r2SCAN+rVV10 run on GaN(0001) with 75% of the surface Ga atoms terminated by NH2 and 25% by NH3, after adsorption of 1.9 HCl/nm², periodic surface cell, 1.05 nm² in area (remark: a rebuilt layer, which a real surface needn't reach; the polar slab has an unscreened field) finished: mean Bader charge (added Cl held by hydrogen bonds alone) = -0.77 e
r2SCAN+rVV10 run on Cl-covered AlN(10-10) at a coverage of 2.2 Cl atoms/nm², starting from the clean surface, periodic surface cell, 0.93 nm² in area finished: avg. Bader partial charge, added Cl on 1 Al = -0.82 e, average Cl–Al bond length of added Cl bonded to 1 Al = 2.126 Å